According to rev-vdW-DF2, Co(C2H4)Cl/CoAl(110) with mixed Al/Co termination has a cobalt–carbon bond length in the adsorbate of 1.94 Å, a longest C–H bond in the adsorbed species of 1.20 Å, a cobalt–hydrogen bond length in the adsorbate of 1.66 Å, a d(C–C) in the adsorbate of 1.47 Å and a cobalt–chlorine bond length in the adsorbate of 2.16 Å.